First-principles data

An O atom (of a hydroxyl; neighbours Zn at 1.91 Å (which has 3 O), Zn at 1.95 Å (4 O); H at 0.968 Å; 0.97 Å from the defect) at interstitial H (charge +1; as a hydroxyl; nearest metals Zn at 2.5 Å, Zn at 2.6 Å, Ga at 3.3 Å, Zn at 3.4 Å and In at 3.4 Å) in underdense amorphous InGaZnO₄ of density 5.24 g/cm³ was studied in r²SCAN with half a core hole (remark: such values missed their lab check; a learned potential made the glass; includes a lasting rearrangement of the glass), where its chemical shift of the O K absorption edge onset vs. the same atom with the defect absent equals 2.60 eV and its shift in the center of gravity of the O K-edge absorption relative to the same atom without the defect equals 1.65 eV.

An O atom (neighbours In at 2.05 Å (which has 4 O), In at 2.15 Å (5 O), In at 2.25 Å (5 O), In at 2.38 Å (6 O); 2.63 Å from the defect) at an O vacancy (charge +2; the missing O was bonded to 2 In and 2 Zn; nearest metals Zn at 2.3 Å, In at 2.4 Å, In at 2.4 Å, Zn at 2.7 Å and In at 3.8 Å) in amorphous indium zinc oxide with an atomic In:Zn ratio of 5:1 was studied in r²SCAN with a full core hole (remark: such values missed their lab check; a learned potential made the glass), where its chemical shift of the O K absorption edge onset vs. the same atom with the defect absent equals -0.41 eV and its shift in the center of gravity of the O K-edge absorption relative to the same atom without the defect equals -0.23 eV.